r2SCAN+U, quasi-harmonic to first order gives Li2MnTeO6 (P-31c) a mean linear thermal expansion at 300 K by r2SCAN+U of 12.0 10⁻⁶/K, a mean linear thermal expansion from 300 to 1000 K by r2SCAN+U of 14.3 10⁻⁶/K and a mean Grüneisen parameter at 300 K by r2SCAN+U of 0.92.

In the lab, MgCr2O4 (Fd-3m) shows a linear thermal expansion coefficient of 7.9 10⁻⁶/K (298 to 1273 K). r2SCAN+U, quasi-harmonic to first order predicts that magnesiochromite (magnesium chromite) has a mean linear thermal expansion at 300 K by r2SCAN+U of 4.8 10⁻⁶/K, a mean linear thermal expansion from 300 to 1000 K by r2SCAN+U of 6.5 10⁻⁶/K, a mean Grüneisen parameter at 300 K by r2SCAN+U of 0.92 and a thermal pressure coefficient at 300 K by r2SCAN+U of 2.60 MPa/K.